RPBE ΔSCF on r²SCAN+rVV10 geometries run on Ir(111)-(2×2)-O (θ = 1/4, fcc sites), surface Ir atom (bonded to O and 9 Ir, and to Zr of the adsorbate; 1.2 Å below the adsorbate-free surface's top heavy atom) beside intact adsorbed ZrCl4, surface coverage 0.98 nm⁻² (remark: its lab check passed, but had no case like this) finished: core-level Ir 4f7/2 binding energy (from the Fermi level, calibrated to one measured line) = 60.66 eV, core-level Ir 4f7/2 binding-energy shift (relative to the substrate's own line) = -0.15 eV